{"compound": "B₂BaBiO₇Sb", "space_group": "R3, rhombohedral", "method": "PBEsol+D3(BJ)", "remark": "doubtful: the cell and its end members may not have kept one structure", "ΔE_mix vs. R32 BaSb₂B₂O₇ and R32 BaBi₂B₂O₇ [meV atom⁻¹]": 1.428}